Ru4 Sc1 Y1 [F-43m, no. 216] | r2SCAN | absorption cross section per unit volume of a small sphere in water from 400 to 700 nm: 8.7 μm²/μm³ | absorption cross section per unit volume of a small sphere in water from 700 to 1350 nm: 2.3 μm²/μm³
Al13 Os4 [C2/m, no. 12] | r2SCAN | absorption cross section per unit volume of a small sphere in water from 400 to 700 nm: 8.1 μm²/μm³ | absorption cross section per unit volume of a small sphere in water from 700 to 1350 nm: 6.9 μm²/μm³
La3 N6 V2 [I4/mmm, no. 139] | r2SCAN | absorption cross section per unit volume of a small sphere in water from 400 to 700 nm: 10 μm²/μm³ | absorption cross section per unit volume of a small sphere in water from 700 to 1350 nm: 4.0 μm²/μm³
Bi1 C1 Ce3 [Pm-3m, no. 221] | r2SCAN | absorption cross section per unit volume of a small sphere in water from 400 to 700 nm: 13 μm²/μm³ | absorption cross section per unit volume of a small sphere in water from 700 to 1350 nm: 10 μm²/μm³